Simulation summary

crystal; space group; system; theory; lowest optical phonon frequency at Γ (imaginary shown as negative) [cm⁻¹]
NbMnCoAl; F-43m, cubic; -1.5% biaxial strain in the (001) plane, other dimensions held; DFT-LDA; 245.2
LaLuO2S; P3m1, trigonal; +1.5% biaxial strain in the (0001) plane; SevenNet-l3i5 (machine-learned potential); 42.49